compound  symmetry  theory  result
AsNb2P  Cm, no. 8  PET-MAD-S 1.6 (machine-learned potential)  formation energy -0.95 eV/atom
rock-salt beryllium monoxide  -  MACE-MPA-0 (machine-learned potential)  energy relative to the zinc blende structure 504.0 meV/atom